{"formula": "CaZn3Al", "sg": "I4mm", "case": "(100) surface, 4.2 Å film", "xc": "r²SCAN", "surface energy [J m⁻²]": 0.97}
{"formula": "Nb2VMo", "sg": "F-43m", "case": "(110) surface, 4.5 Å film", "xc": "GGA-PBEsol", "work function [eV]": 4.49}
{"formula": "Y4Ga2O", "sg": "I4/mmm", "case": "(100) surface, 11.2 Å film", "xc": "r²SCAN", "average nearest-neighbor distance ⟨dNN⟩ [angstrom]": 2.611, "z_max − z_min of the slab's atomic positions [angstrom]": 9.648, "shortest interatomic distance [angstrom]": 2.255}
{"formula": "Bi5SbS2Te7", "sg": "Cm", "xc": "rVV10", "hole eff. mass (directional harmonic avg.) [m0]": 0.262}
{"formula": "Ba2MgSeO6", "sg": "Fm-3m", "case": "(110) surface, 5.6 Å film", "xc": "r2SCAN+D4", "surface energy [J m⁻²]": 1.33}
{"formula": "SrCuInS3", "sg": "P2_1/m", "xc": "SevenNet-0 (machine-learned potential)", "formation energy from the elements [eV per atom]": -1.00}
{"formula": "TiSi2-type RuAl2", "xc": "GGA-PBEsol", "cell volume per atom [Å^3/atom]": 13.7}
{"formula": "Y2ScAlO6", "sg": "R-3", "case": "(11-20) surface, 5.5 Å film", "xc": "HSE", "calculated bandgap [eV]": 5.04}
{"formula": "K4InBr5", "sg": "I4/m", "xc": "MACE-MPA-0 (machine-learned potential)", "formation energy from the elements [eV per atom]": -1.68}
{"formula": "TiTaSi4", "sg": "F222", "case": "neutral V(Ti) center, 36-atom cell, from the pure elements", "xc": "GGA-PBEsol", "defect formation enthalpy ΔHf [eV]": 4.02}
{"formula": "Fe3Al2B2", "sg": "Cmmm", "case": "(110) surface, 11.4 Å film", "xc": "HISS", "remark": "doubtful", "work function [eV]": 4.33}
{"formula": "Cs2SrMgBi2", "sg": "P-4m2", "case": "Al substituting for Mg, 1 in 4", "xc": "HSE", "calculated maximum gap around the Fermi energy [eV]": 0.709, "calculated energy of the lowest unoccupied state relative to the highest occupied state [eV]": 0.000}